rev-vdW-DF2 run on Al4Ag6Y (P-6m2, #187) finished: electronic DOS in a window of about ±0.4 eV centered on the Fermi energy = 0.341 states/eV per atom
r²SCAN+SOC run on Hf4SbAs2P (P-6m2, #187) finished: electronic DOS in a window of about ±0.4 eV centered on the Fermi energy = 0.279 states/eV per atom
AM05 run on Al2ZnLaSi (I4mm, #107), neutral Si-on-Zn antisite defect (Si_{Zn}), 25-atom supercell finished: electronic DOS in a window of about ±0.4 eV centered on the Fermi energy = 0.431 states/eV per atom
rMS-RPBEl run on AlPtCaSr (R3m, #160), Au on the Pt site (Au_{Pt}), 7.69% Au doping finished: electronic DOS in a window of about ±0.4 eV centered on the Fermi energy = 0.773 states/eV per atom